Calculated properties

At the GGA-PBEsol level, tetragonal SrAu2Sn2 (No. 129) (remark: doubtful) shows a density of states within about 0.2 eV of the Fermi level of 0.429 states/eV per atom.